Calculated properties

* reaction Ru(PhEt)(chd)* → Ru(cyclo[CH2CHCHCHCHCH])(PhEt)* + H* on Ru(0001) precovered with 10.1 H per nm², 1.59 nm² cell, PhEt: ethylbenzene, chd: 1,3-cyclohexadiene: RPBE//rev-vdW-DF2 (remark: the search may have missed a lower arrangement of the layer; any barrier to entering the layer is left out) transition-state energy referenced to the vapor-phase reactant 1.48 eV